Computed values

Task: estimate the TASK result for CdSbI (P2₁/m, no. 11).
Answer: hole effective mass m_h* harmonically averaged over directions 0.252 m_e

Q: What does PBEsol+D3(BJ) give for Ca2Ag3AuGe2S4Se4 (P2)?
A: The hole effective mass m_h* harmonically averaged over directions is 0.541 m_e.

Task: estimate the rMS-RPBEl result for K3NbO2S2 (Fmm2).
Answer: hole effective mass m_h* harmonically averaged over directions 2.905 m_e

Task: estimate the r²SCAN-L result for ordered In₀.₂₅Ga₀.₇₅Se (P2/m, no. 10).
Answer: hole effective mass m_h* harmonically averaged over directions 0.337 m_e

Q: What does SOGGA11 give for Be₃SeS₂ (C2/m, no. 12)?
A: The hole effective mass m_h* harmonically averaged over directions is 0.605 m_e.

Q: What does PBEsol+D3(BJ) give for Au3Al3SeS5 (Cm) (remark: doubtful)?
A: The hole effective mass m_h* harmonically averaged over directions is 0.605 m_e.

Q: What does optB88-vdW give for LiRbTe (P4/nmm, no. 129) (remark: doubtful)?
A: The hole effective mass m_h* harmonically averaged over directions is 0.708 m_e.

Q: What does DFT (PBEsol) give for Ba8Au2P2TeSeS2 (Pm) (remark: doubtful: the gap is so narrow that the bands may be inverted)?
A: The hole effective mass m_h* harmonically averaged over directions is 0.477 m_e.